Ba$_2$ZnF$_6$ (P$\bar{3}$m1, trigonal), -1.5% uniaxial deformation along [0001]
functional: DFT-LDA
cell volume per atom: 13.4 Å³ per atom